Simulation summary

Th2Pt4P3 (I-4m2)
functional: r²SCAN
E_f: -1.17 eV/atom

BaW2TeO9 (P2_1)
functional: derived from G0W0 from HSE06
band gap increase from HSE06 to G0W0: 0.97 eV

Th5PSe4 (I4/m)
functional: the RPA on the volume (on r2SCAN's orbitals)
volume in the random-phase approximation: 25.59 Å^3/atom

K3AlF6 (Fm-3m)
functional: r2SCAN+rVV10
V/N: 15.3 Å^3/atom